DFT-r2SCAN gives sodium dysprosium plutonium sulfide (Na4DyPu3S8) [R-3m, No. 166] a m* of holes parallel to the (001) plane of 33 mₑ.
DFT-r2SCAN gives TiCoRhIr [Pmmm] a volume-normalised absorption cross-section of a small spherical particle in water over 400–700 nm of 6.5 μm²/μm³ and a volume-normalised absorption cross-section of a small spherical particle in water over 700–1350 nm of 3.5 μm²/μm³.
DFT-r2SCAN predicts that strontium rhodium arsenide (SrRh5As2) [Immm, No. 71] has a Sr 4d partial density of states at the Fermi level per eV per Sr atom of 0.17, a Rh 4d partial density of states at the Fermi level per eV per Rh atom of 0.62, an As 4s partial density of states at the Fermi level per eV per As atom of 0.046 and an As 4p partial density of states at the Fermi level per eV per As atom of 0.21.
DFT-HSE06 predicts that C4H6AgN3O3S [P-1, No. 2] has a calculated direct gap Eg^dir of 4.20 eV and a calculated band gap with SOC of 4.14 eV.
r2SCAN+U+rVV10 predicts that CoH10As4O16 [P-1, No. 2] has a distance to the convex hull of 16 meV atom⁻¹ and a mass per unit volume of 3.28 g cm⁻³.
r2SCAN+rVV10 predicts that yttrium indium telluride (YIn3Te4) [R-3m, No. 166] has an unscreened intraband plasma energy of 1.76 eV, a minimum unscreened plasma energy over polarizations of 1.00 eV, a lowest volume plasmon energy Ep of 14.03 eV, a solar absorptance of an opaque sample of 58 %, a visible transmittance T_vis at a film thickness of 10 nm of 31 % and a width of the hyperbolic region of 0.00 eV.
r2SCAN+rVV10 predicts that Cs2TaSBr5 [I4mm, No. 107] has a nearest-neighbour Ta–S distance of 2.19 Å, a nearest-neighbour Ta–Br distance of 2.56 Å and a nearest-neighbour Cs–Br distance of 3.71 Å.
DFT-r2SCAN gives Sc6InAs2Te3 [C2/m, No. 12] an average interband ε₂ between 800 and 2500 nm of 17.
DFT-r2SCAN predicts that SrRh4Ga6 [P-6m2] has a volume-normalised absorption cross-section of a small spherical particle in water over 400–700 nm of 19 μm²/μm³ and a volume-normalised absorption cross-section of a small spherical particle in water over 700–1350 nm of 3.9 μm²/μm³.
DFT-r2SCAN gives SrAu2Zn intermetallic [R-3m, No. 166] an average net Bader charge per Sr atom of 1.45 e, an average net Bader charge per Au atom of -0.92 e and an average net Bader charge per Zn atom of 0.38 e.
DFT-r2SCAN predicts that Y4Ni4In [C2/m] has a width of the hyperbolic region of 0.00 eV and an average interband ε₂ between 800 and 2500 nm of 39.
DFT-r2SCAN predicts that lanthanum palladium scandium sulfide (LaPdScS3) [P21/m, No. 11] has a S 3p orbital occupancy per atom of 4.7 and a normalized first moment of the occupied S 3p projected density of states about EF of -4.05 eV.
r2SCAN+U+rVV10 gives chromium molybdenum oxide (Cr2MoO8) [Cm, No. 8] a C11 of 245 GPa, a C12 of 99.3 GPa, a C13 of 48.4 GPa, a C22 of 219 GPa, a C23 of 33.4 GPa and a C33 of 40.3 GPa.
DFT-HSE06 predicts that Rb2UNp2S6 [C2/m] has a calculated VBM–CBM gap of 2.0 eV.
r2SCAN+U gives K2CaCoF6 [P2/m] a total magnetic moment per atom of 0.0 μB/atom.
r2SCAN+rVV10 predicts that C8H24InPSi2 [P-1, No. 2] has an EFG tensor eigenvalue Vzz for In of -26.4 ×10²¹ V/m², a η of the EFG at In of 0.83, an abs(CQ) for In of 493 MHz, a highest ν_NQR(In) of 77.3 MHz, an EFG tensor eigenvalue Vzz for P of 2.13 ×10²¹ V/m² and a η of the EFG at P of 0.97.
DFT-r2SCAN predicts that Ti2MoIr intermetallic [Fm-3m, No. 225] has an average net Bader charge per Ti atom of 1.36 e, an average net Bader charge per Mo atom of -0.50 e and an average net Bader charge per Ir atom of -2.23 e.
DFT-r2SCAN predicts that strontium gold silicide (SrAuSi3) [I4mm, No. 107] has an unscreened intraband plasma energy of 5.13 eV, a minimum unscreened plasma energy over polarizations of 2.56 eV, a lowest volume plasmon energy Ep of 15.23 eV, a solar absorptance of an opaque sample of 44 %, a visible transmittance T_vis at a film thickness of 10 nm of 20 % and a width of the hyperbolic region of 0.07 eV.
DFT-HSE06 predicts that Ra2H3Cl [P-3m1, No. 164] has a calculated direct gap Eg^dir of 3.58 eV, a calculated band gap with SOC of 3.35 eV and a calculated Eg^dir (with SOC) of 3.57 eV.
r2SCAN+rVV10 predicts that SbSCl [Pnma] has an abs(CQ) for S of 9.83 MHz, a highest ν_NQR(S) of 5.56 MHz, an EFG tensor eigenvalue Vzz for Cl of -9.89 ×10²¹ V/m², a η of the EFG at Cl of 0.22, an abs(CQ) for Cl of 19.5 MHz and a highest ν_NQR(Cl) of 9.84 MHz.
DFT-r2SCAN gives BaCu2GaAl2 intermetallic [Cmcm, No. 63] a reflectivity for light of wavelength 450 nm of 57 %, a reflectivity for light of wavelength 550 nm of 58 %, a reflectivity for light of wavelength 633 nm of 59 % and a reflectivity for light of wavelength 650 nm of 58 %.
DFT-r2SCAN predicts that calcium iron cobalt carbide (CaFeCoC2) [I-4m2, No. 119] has an EFG tensor eigenvalue Vzz for Co of 1.37 ×10²¹ V/m², a η of the EFG at Co of 0.00, an abs(CQ) for Co of 13.9 MHz, a highest ν_NQR(Co) of 2.98 MHz, an EFG tensor eigenvalue Vzz for C of 1.02 ×10²¹ V/m² and a η of the EFG at C of 0.61.
DFT-r2SCAN gives calcium nickel boride (CaNi3B2) [P6/mmm, No. 191] an unscreened intraband plasma energy of 4.37 eV, a minimum unscreened plasma energy over polarizations of 2.80 eV, a lowest volume plasmon energy Ep of 12.04 eV, a negative of the ratio of the real to the imaginary part of the permittivity at 633 nm of 0.38, a solar absorptance of an opaque sample of 41 % and a visible transmittance T_vis at a film thickness of 10 nm of 30 %.
DFT-r2SCAN gives Ag2SeO4 [Fddd] a pressure coefficient of the band gap dE_g/dP of -25.1 meV/GPa, a calculated ∂Eg/∂(ln V) of 1.48 eV, a calculated V(∂Eg^dir/∂V) of 1.93 eV and a bulk modulus of 59.1 GPa.